Simulation summary

Calcium replacing gallium at the intrinsic stacking fault on the (111) plane in GaN [F-43m, cubic] (charge -1) was studied in PBEsol on r²SCAN geometries (remark: not checked against measurements), where its dopant segregation energy at the site closest to the fault plane, taken from the side of the polar fault with the lower dopant energy, negative values meaning segregation is favored equals -0.053 eV.